Simulation summary

According to DFT (PBEsol), monoclinic ordered Hf0.5Zr0.5VO4 (Pm, No. 6) has a V-site bond length averaged over the 5 nearest neighbours of 1.874 Å.